| compound | space group | system | method | result |
|---|---|---|---|---|
| HfSnO$_{4}$ | No. 65 | biaxial ε$_{∥}$ = +3%, (001) plane | DFT-PBE | energy relative to the unstrained cell 20.76 meV/atom; mean in-plane stress, positive in tension 8.595 GPa |
| pyrite-type PdSb$_{2}$ | - | uniaxial strain ε = -2% along [110] | CHGNet 0.3.0 (machine-learned potential) | energy relative to the unstrained cell 0.488 meV/atom; uniaxial stress, positive in tension -0.339 GPa |